Simulation summary

| Formula | Symmetry | Case | Theory | Result |
|---|---|---|---|---|
| KBa<sub>4</sub>Sb<sub>3</sub>O | I4/mcm | - | DFT-HSE06 | calculated direct gap E<sub>g</sub>^dir 1.70 eV |
| Sc5SiSe4 | I4/m | wavelength: 633, thickness: 10 | PBEsol, from the optical spectrum | free-carrier plasma energy 4.34 eV |
| BaMg2O3 | Immm | - | DFT-r2SCAN | mass density 4.90 g/cm³; signed distance to the hull of all other phases (positive above) 46 meV/atom; cohesive energy per atom 5.19 eV atom⁻¹ |
| Heusler Pd2MnGe | Fm-3m | - | DFT-r2SCAN | E<sub>f</sub> -0.43 eV atom⁻¹ |
| LiTl<sub>3</sub>Mo<sub>2</sub>O<sub>8</sub> | P6<sub>3</sub>mc | - | DFT-r2SCAN | net magnetic moment μ 0.00 μ_B/atom |
| rhombohedral LaWN<sub>3</sub> | - | - | DFT-r2SCAN | net magnetic moment μ 0.00 μ_B/atom |
| Ba3SeO6 | R-3 | - | DFT-r2SCAN | shear modulus μ 25 GPa; Young's modulus E 71 GPa |
| Zr<sub>2</sub>Ir<sub>3</sub>Si<sub>5</sub> | Ibam | - | DFT-r2SCAN | bulk modulus B 200 GPa |
| CaFe2O4-type BaLa<sub>2</sub>O<sub>4</sub> | - | - | a fit to the RPA's screening (on r2SCAN's bands) | range-separation parameter of the model dielectric function 1.36 Å⁻¹ |
| CaCu<sub>4</sub>Ga | P-6m2 | - | DFT-r2SCAN | plasma energy ħω_p (r2SCAN) 6.52 eV; r2SCAN square-wire resistivity ρ (w = 8 nm, T = 300 K) 11.4 μΩ-cm; r2SCAN electron-phonon resistivity at 77 K in the Ziman approximation 1.59 μΩ-cm; r2SCAN Drude scattering time τ at 300 K 13.1 fs; temperature coefficient of the phonon-limited resistivity at 300 K in r2SCAN 0.353 % per K; resistivity anisotropy ρ<sub>max</sub>/ρ<sub>min</sub> (r2SCAN) 1.95 |
| Ho<sub>2</sub>Sn<sub>2</sub>O<sub>7</sub> pyrochlore | - | - | DFT-r2SCAN | κ<sub>ph</sub>,a (300 K, r2SCAN BTE) 3.26 W/m-K; κ<sub>lat</sub>,b (300 K, BTE, r2SCAN) 3.26 W/m-K; κ<sub>L</sub> along c at 300 K (r2SCAN-BTE) 3.26 W/m-K; κ-weighted median phonon MFP (r2SCAN, BTE, 300 K) 37.8 nm; isotropic average of the lattice thermal conductivity tensor at 300 K without isotopic disorder (phonon Boltzmann equation, r2SCAN meta-GGA) 3.26 W/m-K; 4ph scattering rate Γ<sub>4ph</sub> normalised by the total rate for heat-carrying modes at 300 K (BTE with r2SCAN force constants) 13.0 % |
| ScZrOsIr | F-43m | - | DFT-r2SCAN | atomic volume 17.1 A^3/atom |
| Sn5SbTe4 | I4/m | - | r2SCAN+rVV10 | mass density 6.60 g/cm³; signed distance to the hull of all other phases (positive above) 16 meV/atom; cohesive energy per atom 3.23 eV atom⁻¹; DOS(E<sub>F</sub>) 0.36 per eV per atom |
| InSnSb | P3m1 | - | DFT-r2SCAN | spectral bandwidth of optical hyperbolicity 0.00 eV; CIELAB chroma 2; CIE 1976 lightness (L*) 91; colour coordinate a* 0.00; CIE 1976 colour parameter b* -2; plasma energy (minimum over polarisation directions) 6.14 eV |
| CsLaCdTe<sub>3</sub> | Cmcm | - | r2SCAN+rVV10 | largest eigenvalue of κ<sub>lat</sub> (r2SCAN, phonon BTE, T = 300 K) 1.33 W/m-K |
| GaVO<sub>4</sub> | Cmcm | - | DFT-HSE06 | frequency of the highest optical mode at Γ calculated with the HSE06 hybrid functional, neglecting LO–TO splitting 1000 cm^-1; IR intensity of the strongest mode (HSE06) 1527 km/mol per formula unit; HSE06 total integrated infrared absorption intensity per unit volume 79.63 km/mol per Å³; strongest IR line intensity normalized to the sum of all IR intensities, calculated with HSE06 28 %; position of the strongest IR peak (HSE06) 663 cm^-1 |